formula	case	theory	remark	Marcus capture barrier (electron capture at charge +1) [eV]
bixbyite yttria	Ni atom occupying an Y lattice site (NiY), Y site with 6 O ligands, mean bond length 2.28 Å, net spin moment 0 μB when the charge is +1 and 1 μB when it is 0	r²SCAN	a lower electronic state was found; such barriers missed their lab check, and real ones can be far lower	1.38